First-principles data

monoclinic lanthanum pyrosilicate (C2/m, no. 12), F_O (site 1 of 3), 1 in 21 by r2SCAN+D3(BJ)-ATM => net μ_spin per cell 1 μ_B, largest local magnetic moment (spin contribution) 0.126 μ_B
A15 Mo3Ge, Sn_Mo, 1 in 24 by DFT (PBEsol) => substitution energy E_sub 2.73 eV